First-principles data

Crystal  Space group  Theory  Remark  Lowest zone-center optical phonon frequency (negative if imaginary) [cm-1]
FeMn$_{3}$Pt$_{4}$  I4/mmm, no. 139  r2SCAN  not the ground state  18.17
Au$_{2}$FeMn$_{5}$N$_{2}$  I4/mmm, no. 139  PET-OMat-S (machine-learned potential)  -  85.83
NiPt$_{6}$Mn  P4/mmm, no. 123  PBEsol  -  81.79
Mg$_{2}$CdS$_{2}$Se  R3m, no. 160  r2SCAN  -  46.49
PtNiCoTa  F$\bar{4}$3m, no. 216  HSE12s  -  119.8
CrFeSr$_{2}$Se$_{6}$  Fm$\bar{3}$m, no. 225  PET-OMat-S (machine-learned potential)  -  -119.3
SiBiSe$_{3}$  R$\bar{3}$, no. 148  PET-OMAD-S+D3(BJ) (machine-learned potential)  -  31.29
CuLaCa$_{2}$Se$_{4}$  Cmmm, no. 65  PET-OMAD-S (machine-learned potential)  -  -76.81
PtSnO$_{4}$  I4$_{1}$md, no. 109  MACE-MPA-0 (machine-learned potential)  -  60.58
RhCr  R$\bar{3}$m, no. 166  vdW-DF3-opt2  not the ground state; doubtful  127.9
NbTi$_{2}$CrN$_{4}$  I$\bar{4}$m2, no. 119  PET-OMat-S (machine-learned potential)  -  -46.45
Pd$_{2}$FeZr  I4/mmm, no. 139  SevenNet-l3i5 (machine-learned potential)  -  107.2
Ba6MgHg  I4/mmm  PBEsol  -  30.76
PdSc$_{2}$Si$_{2}$  C2/m, no. 12  PET-OMAD-S (machine-learned potential)  -  92.49
Fe$_{2}$Na$_{6}$O$_{5}$  Cm, no. 8  MACE-MPA-0 (machine-learned potential)  -  -54.65
CdCr$_{2}$C  R3m, no. 160  PBEsol  -  87.03
InSbS3  P3m1  MACE-MPA-0+D3(BJ) (machine-learned potential)  -  52.38
Pd$_{4}$MnSc$_{3}$  P4/mmm, no. 123  MACE-MPA-0 (machine-learned potential)  -  59.82
PdSrP  P6$_{3}$/mmc, no. 194  r2SCAN  -  74.35
Ag$_{3}$CsF$_{6}$  Cmmm, no. 65  SevenNet-l3i5 (machine-learned potential)  -  -83.25
C$_{4}$H$_{4}$N$_{6}$S$_{2}$  C2/c, no. 15  r²SCAN+D3(BJ)  -  51.69
Al$_{4}$Y$_{2}$InN$_{7}$  R3m, no. 160  PET-MAD-S 1.6 (machine-learned potential)  -  -33.80
VNbSc$_{2}$O$_{8}$  I$\bar{4}$m2, no. 119  MACE-MPA-0 (machine-learned potential)  -  -101.2
Mn$_{3}$CoFe$_{2}$  P2/m, no. 10  PET-OMat-S (machine-learned potential)  not the ground state  117.9